1. ordered CuTe₀.₅S₀.₅ (P4̄m2, tetragonal): r2SCAN reflectance (450 nm) 14 %, reflectance (550 nm) 72 %, reflectance (633 nm) 82 %, reflectance (650 nm) 82 %